{"formula": "Ca2Pt2Zn", "sg": "Immm", "xc": "r2SCAN", "theoretical density [g/cm³]": 8.530, "avg. NN distance rNN [Å]": 2.749, "length of lattice vector a [Å]": 4.224, "b [Å]": 5.683, "unit-cell parameter c [Å]": 8.690, "mean Pt-site bond distance (CN = 4) [Å]": 2.708}
{"formula": "CaRh3Ge2", "sg": "P6/mmm", "xc": "HISS", "remark": "without LO-TO splitting", "highest-frequency Γ mode without LO–TO splitting [cm^-1]": 290}
{"formula": "SrMgNi2Si2", "sg": "P-3m1", "case": "on the lattice of SrMgPt2Si2", "xc": "HSE06", "calculated band gap [eV]": 0.0}
{"formula": "SnTeS4", "sg": "P1", "xc": "HSE06+D3", "atomic volume [Å³ per atom]": 25}
{"formula": "K2ThCu2S4", "sg": "C2/m", "xc": "r2SCAN", "formation energy from the elements [eV per atom]": -1.4}
{"formula": "TaCuAgAl", "sg": "F-43m", "xc": "LDA", "calculated band gap [eV]": 0.0}
{"formula": "Ge4S2SeTe", "sg": "P4/mmm", "xc": "PBEsol", "optical reflectance for 589 nm light [%]": 71.44, "n at 589 nm": 4.328, "Im(ñ) at 589 nm": 5.676, "n at 193 nm": 1.366, "Im(ñ) at 193 nm": 1.521}
{"formula": "Fe6In2SnSb", "sg": "P-6m2", "xc": "r2SCAN", "theoretical density [g/cm³]": 7.838, "avg. NN distance rNN [Å]": 2.483, "length of lattice vector a [Å]": 4.327, "unit-cell parameter c [Å]": 10.52, "mean Fe-site bond distance (CN = 11) [Å]": 2.740}
{"formula": "CaCoNiSiGe", "sg": "P4mm", "xc": "MACE-MPA-0 (machine-learned potential)", "shear modulus (VRH average) [GPa]": 53.15, "modulus of elasticity (Hill average) [GPa]": 135.0, "elastic stiffness c11 [GPa]": 166.8, "elastic stiffness c12 [GPa]": 46.31, "elastic stiffness c13 [GPa]": 75.20, "elastic stiffness c33 [GPa]": 154.5}
{"formula": "RbZn4As3", "sg": "P4/mmm", "case": "+0.5% biaxial strain in the (001) plane", "xc": "PBEsol", "remark": "without LO-TO splitting", "highest-frequency Γ mode without LO–TO splitting [cm^-1]": 225}
{"formula": "CBrN", "sg": "I4mm", "case": "at 4 GPa", "xc": "DD-RSH-CAM", "calculated band gap [eV]": 7.3}
{"formula": "IrSb", "sg": "Fm-3m", "xc": "r²SCAN+SOC", "calculated band gap [eV]": 0.0}
{"formula": "Co2Cu7Sn3", "sg": "Imm2", "xc": "LDA", "remark": "doubtful: it includes the strain energy of another functional's geometry", "formation energy from the elements [eV per atom]": 0.1}
{"formula": "InAl3BAs5", "sg": "Cm", "xc": "r2SCAN", "hole effective mass (harmonic mean over directions) [m_e]": 0.216}
{"formula": "Sr3ZrFe2O9", "sg": "P4/mmm", "xc": "HSE06", "maximum spin magnetic moment on a single atom [μB]": 3.720}
{"formula": "Ba2YNbO6", "sg": "Fm-3m", "case": "+2.4% biaxial strain in the (001) plane, other dimensions held", "xc": "PBEsol", "remark": "doubtful", "electron band mass [m_e]": 0.69}